Simulation summary

| Compound | Case | Theory | Remark | ²⁷Al isotropic hyperfine coupling constant [MHz] | Axial part b of the aluminum-27 hyperfine interaction (A∥ = A_iso + 2b) [MHz] |
|---|---|---|---|---|---|
| wurtzite AlN | Ge_Al–O_N pair, charge +1, spin 1/2, about Cs symmetry, nucleus: Al with 4 N at 1.87 to 1.90 Å, 6.31 Å from the atom with the most spin, mean of 2 alike | HSE06 | this charge is never the stable one; rough, as it's sensitive to the k-mesh; the isotropic part lacks core polarization | 6.13 | -0.14 |
| alpha-Al2O3 | C_Al–Si_Al pair, charge +1, spin 1/2, about C3 symmetry, nucleus: Al with 6 O at 1.88 to 1.96 Å, 2.76 Å from the atom with the most spin | r²SCAN on HSE06 geometries | the isotropic part lacks core polarization | -7.20 | 1.41 |